| Formula | Symmetry | Case | experimental value | Theory | Remark | Result |
|---|---|---|---|---|---|---|
| rhombohedral Sc2SbTe | #160 | V_Sc^0 center (site 1 of 2), 28 atoms per supercell, pure elements as reference | - | SevenNet-0 (machine-learned potential) | - | defect formation energy 1.52 eV |
| monoclinic Co2PdPtNi5 intermetallic | #8 | - | - | HSE06 hybrid DFT | doubtful: the cell isn't fully relaxed | volume per atom 12.6 Å^3/atom |
| tetragonal Pt6AgIn intermetallic | #123 | Mg_Ag center, 1-in-4 replacement | - | SevenNet-0 (machine-learned potential) | - | energy of substitution -2.44 eV |
| tetragonal tin telluride SnTe3 | #129 | (101) surface, 8.3 Å thick | - | HSE06 hybrid DFT | - | theoretical VBM–CBM gap 0.00 eV |
| trigonal zirconium titanium nitride ZrTiN2 | #164 | (10-10) surface, 3.6 Å thick | - | r2SCAN meta-GGA | - | mean nearest-neighbour distance 1.999 Å; slab thickness between the outermost nuclei 3.810 Å; minimum interatomic distance 1.848 Å |
| cubic MnRh2Ga intermetallic | #225 | - | - | PBEsol+DMFT | - | maximum long-time d-shell magnetic moment in the paramagnetic phase 3.891 μB; largest instantaneous d-electron local moment 4.010 μB |
| monoclinic hafnium zirconium tantalum sulfide Hf2ZrTaS8 | #10 | - | - | r2SCAN+D3(BJ) | - | unit-cell parameter a 6.187 Å; b lattice parameter 3.562 Å; c-axis length 11.76 Å |
| hexagonal Mn | #194 | (0001) surface, 15.9 Å thick | Mn (I-43m): work function = 3.9 eV (polycrystal, preferred literature value) | HSE06 hybrid DFT | - | vacuum work function 5.24 eV |
| monoclinic actinium lanthanum sulfide AcLaS4 | #8 | (010) surface, 10.3 Å thick | - | v2-sregTM | - | ionisation energy 4.83 eV |
| hexagonal PtAuAg2 intermetallic | #187 | (11-20) surface, 4.2 Å thick | - | DFT (PBEsol) | - | E_surf 1.50 J/m^2 |
| hexagonal Pt13Ag3 intermetallic | #187 | V_Pt^0 center (next to 2 Ag and 10 Pt), 48-atom host supercell, Pt-rich regime | - | HSE06 hybrid DFT | doubtful: it includes the strain energy of another functional's geometry | defect formation energy 1.20 eV |
| InGa2Al3P6 | P3m1 | neutral Ga-on-P antisite (next to 4 Ga), 48-atom cell, from the pure elements | - | HSE06 hybrid DFT | doubtful: it includes the strain energy of another functional's geometry | defect formation energy 2.84 eV |
| trigonal Nb4RuRhAl6 intermetallic | #164 | - | - | SCAN | doubtful: the average over energy may be far from the value at the Fermi level itself, and can even change the other way | density of states within about 0.4 eV of the Fermi energy 0.553 states/eV per atom |
| tetragonal cesium manganese fluoride CsMnF4 | #85 | V_F^0 center (3-fold site), 24 atoms per supercell, pure elements as reference | - | r2SCAN+rVV10 | - | defect formation energy 3.78 eV |
| tetragonal HfZrSiGeO8 | #119 | - | - | DFT (PBEsol) | - | εs 13.5 |
| tetragonal U2Co2In intermetallic | #127 | Zn_In center, 16.7% Zn-doped | - | r2SCAN meta-GGA | - | unit-cell parameter a 7.345 Å; c-axis length 3.249 Å; average nearest-neighbor distance at the 14-coordinate dopant site 3.055 Å; volumetric strain based on volume per atom -1.151 % |